Computed values

Within r2SCAN, Mn3Pt5 (space group P2/m) is found to have an electronic DOS in a window of about ±0.4 eV centered on the Fermi energy of 0.519 states/eV per atom and a largest local spin magnetic moment μ$_{spin}$ of 4.144 Bohr magnetons.
Within PBEsol, La$_4$OsRhFe$_2$Si$_8$ (space group Cm) (+0.5% biaxial strain parallel to (001)) is found to have an electronic DOS in a window of about ±0.4 eV centered on the Fermi energy of 0.543 states/eV per atom, an E$_{strained}$ − E$_{unstrained}$ of 0.612 meV per atom and a mean in-plane stress σ$_∥$ (positive = tensile) of 1.234 GPa.
Cd$_5$SnS$_5$Se (space group Pm) was studied in PBEsol, where its electronic DOS in a window of about ±0.4 eV centered on the Fermi energy equals 0.110 states/eV per atom.
Within r2SCAN+rVV10, Ta2Sn3Te10 (space group P-3m1) is found to have an electronic DOS in a window of about ±0.4 eV centered on the Fermi energy of 0.490 states/eV per atom.
LuPd3Au (space group P1) was studied in HSE06, where its electronic DOS in a window of about ±0.4 eV centered on the Fermi energy equals 0.381 states/eV per atom.
Zr$_4$WGe$_3$ (space group I4/mcm) was studied in HSE06, where its electronic DOS in a window of about ±0.4 eV centered on the Fermi energy equals 0.389 states/eV per atom.
Within PBEsol, NiVO$_4$ (space group C2/m) is found to have an electronic DOS in a window of about ±0.4 eV centered on the Fermi energy of 0.369 states/eV per atom, a spin polarization near the Fermi level of 26.84 % and a largest local spin magnetic moment μ$_{spin}$ of 0.376 Bohr magnetons.
ZrV$_4$Se$_{10}$ (space group P$\bar{3}$m1) was studied in rVV10, where its electronic DOS in a window of about ±0.4 eV centered on the Fermi energy equals 0.703 states/eV per atom, its spin polarization near the Fermi level equals 64.00 % and its largest local spin magnetic moment μ$_{spin}$ equals 1.213 Bohr magnetons.